Simulation summary

- tetragonal Al3Mn(100) surface (P4_2/mnm), 9.3 Å film: r2SCAN+rVV10 density of states within about 0.2 eV of the Fermi energy 0.493 states/eV per atom, spin polarization around the Fermi energy 18.79 %, maximum local spin moment 3.837 μ_B
- hexagonal RhHfAs(10-10) surface (P-62m), 11.4 Å film: PBEsol density of states within about 0.2 eV of the Fermi energy 0.670 states/eV per atom
- hexagonal Ga2CuTi6(10-10) surface (P-62m), 12.6 Å film: HSE06 density of states within about 0.2 eV of the Fermi energy 0.750 states/eV per atom
- tetragonal AlFe2W(110) surface (P4/mmm), 8.1 Å film: BLYP density of states within about 0.2 eV of the Fermi energy 0.686 states/eV per atom
- Sc2Zn2Sn (P4/mbm), (100) surface, 10.2 Å film: r2SCAN density of states within about 0.2 eV of the Fermi energy 0.643 states/eV per atom
- triclinic MoNb3Ta(010) surface (P-1), 10.3 Å film: HSE06 density of states within about 0.2 eV of the Fermi energy 0.805 states/eV per atom
- tetragonal Zn2Pt3V(110) surface (P4/mmm), 7.8 Å film: HSE06 density of states within about 0.2 eV of the Fermi energy 0.439 states/eV per atom
- orthorhombic GaAu5Sc6(010) surface (Cmmm), 21.4 Å film: optB88-vdW (remark: doubtful) density of states within about 0.2 eV of the Fermi energy 0.735 states/eV per atom
- monoclinic Pt6Rh2Ru(010) surface (C2/m), 3.9 Å film: r2SCAN density of states within about 0.2 eV of the Fermi energy 1.542 states/eV per atom
- ZrIr2In (I4/mmm), (100) surface, 4.3 Å film: r2SCAN+D3(BJ)-ATM (remark: doubtful) density of states within about 0.2 eV of the Fermi energy 0.648 states/eV per atom
- CoRh2W, slab cut parallel to the (100) plane, about 8 Å thick ({0001} on the underlying hexagonal axes), with Mo for the outermost Co: GAM density of states within about 0.2 eV of the Fermi energy 0.974 states/eV per atom, spin polarization around the Fermi energy -7.00 %, maximum local spin moment 1.308 μ_B
- tetragonal Cu4Ni(110) surface (I4/m), 7.9 Å film: LDA density of states within about 0.2 eV of the Fermi energy 0.484 states/eV per atom
- orthorhombic Ag3AuLa3(010) surface (Imm2), 9.4 Å film: HSE06 density of states within about 0.2 eV of the Fermi energy 0.786 states/eV per atom
- hexagonal In2Pt4LaCa(11-20) surface (P-6m2), 4.6 Å film: PBEsol density of states within about 0.2 eV of the Fermi energy 0.526 states/eV per atom
- SnRu2Mg2, slab cut parallel to the (100) plane, about 10 Å thick (on the ordered crystal's own axes): HSE06 (remark: doubtful: the cells may be in different spin or electronic states, so their differences needn't come from the stated change) density of states within about 0.2 eV of the Fermi energy 0.514 states/eV per atom
- D019 Ir3W(10-10) surface, 19.0 Å film: PBEsol (remark: doubtful) density of states within about 0.2 eV of the Fermi energy 0.658 states/eV per atom